r²SCAN gives silver at an interstitial site in Gd4CaO7 in P-1 a binding energy of one added Ag atom of -4.62 eV, a volume that one added Ag atom takes up of 16.6 Å³ and a change of the cell's net moment with one Ag atom added of -1 μB.
r²SCAN gives silver at an interstitial site in Zr2BN in Cmcm (remark: with one B atom pushed out of its site, with the framework broken) a binding energy of one added Ag atom of -4.92 eV.
r²SCAN predicts that silver at an interstitial site in Ta2Ba4O9 in P63/m has a binding energy of one added Ag atom of -2.92 eV, a volume that one added Ag atom takes up of 8.6 Å³ and a change of the cell's net moment with one Ag atom added of 1 μB.
r²SCAN predicts that silver at an interstitial site in beta-Mo3Gd2O12 in P-421m (remark: may include the filling of a band) has a binding energy of one added Ag atom of -2.10 eV.
r²SCAN predicts that silver at an interstitial site in hardystonite (ZnCa2Si2O7) has a binding energy of one added Ag atom of -3.16 eV, a volume that one added Ag atom takes up of 16.2 Å³ and a change of the cell's net moment with one Ag atom added of 1 μB.
r2SCAN+rVV10 predicts that silver at an interstitial site in Cd2MgSe2S in Cmc21 (remark: may include the filling of a band) has a binding energy of one added Ag atom of -2.11 eV.
r2SCAN+rVV10 gives interstitial Ag in Mg2ZnTe3 in Cc (remark: may include the filling of a band) a binding energy of one added Ag atom of -2.23 eV.
r²SCAN predicts that silver at an interstitial site in skutterudite CoP3 has a binding energy of one added Ag atom of -1.97 eV, a volume that one added Ag atom takes up of 6.1 Å³ and a change of the cell's net moment with one Ag atom added of 0.00 μB.
r²SCAN gives silver at an interstitial site in CuZr4N2 in Cmcm (remark: with one Cu atom pushed out of its site, with the framework broken) a binding energy of one added Ag atom of -3.71 eV.
r²SCAN gives interstitial Ag in Ca2Hf7O16 in R-3 (remark: with the framework broken) a binding energy of one added Ag atom of -5.68 eV.
r²SCAN predicts that silver at an interstitial site in Al3ScN4 in Cm (remark: with the framework broken) has a binding energy of one added Ag atom of -6.53 eV.
r²SCAN predicts that interstitial Ag in YAl3N4 in Cm (remark: with the framework broken) has a binding energy of one added Ag atom of -3.85 eV.
r²SCAN gives interstitial Ag in Ba2Hf3O8 in C2/m a binding energy of one added Ag atom of -3.61 eV, a volume that one added Ag atom takes up of 12.5 Å³ and a change of the cell's net moment with one Ag atom added of 1 μB.
r²SCAN predicts that silver at an interstitial site in Zr4AlN3 in P63/mmc has a binding energy of one added Ag atom of -0.46 eV, a volume that one added Ag atom takes up of 10.9 Å³ and a change of the cell's net moment with one Ag atom added of 0.00 μB.
r2SCAN+rVV10 predicts that silver at an interstitial site in Sn2Mg2As3P in C2 (remark: may include the filling of a band) has a binding energy of one added Ag atom of -1.88 eV.
r²SCAN gives interstitial Ag in BaZnO2 in P3121 a binding energy of one added Ag atom of -2.74 eV, a volume that one added Ag atom takes up of 18.4 Å³ and a change of the cell's net moment with one Ag atom added of 0.00 μB.